First-principles data

According to PBE0-D3(BJ)//ωB97X-D3(BJ), the gas-phase ion-pair formation e⁻ + PCl2(NEt2) → PCl(NEt2)⁺ + Cl⁻ + e⁻ (remark: not checked against measurements) has a thermodynamic energy threshold E_thr at 0 K of 6.46 eV.
At the CCSD(T)//ωB97X-D3(BJ) level, the gas-phase ion-pair formation e⁻ + AlMe(O2CH) → Al(O2CH)⁺ + CH3⁻ + e⁻ (remark: not checked against measurements) shows a thermodynamic energy threshold E_thr at 0 K of 10.08 eV.
At the B2GP-PLYP-D3(BJ)//ωB97X-D3(BJ) level, the gas-phase dissociative electron attachment e⁻ + GaEtCl → GaCl⁻ + C2H5 (remark: not checked against measurements) shows a thermodynamic energy threshold E_thr at 0 K of 0.51 eV.
According to CCSD(T)//ωB97X-D3(BJ), the gas-phase dissociative electron attachment e⁻ + GeH3(OMe) → GeH2(OMe)⁻ + H (remark: not checked against measurements) has a thermodynamic energy threshold E_thr at 0 K of 1.72 eV.